gaseous HfCl(NMe2)3⁻ (doublet, anion of: chlorotris(dimethylamido)hafnium) was studied in ωB97X-D3(BJ) (remark: the ion is at best metastable), where its maximum N–Hf–N valence angle equals 133 deg.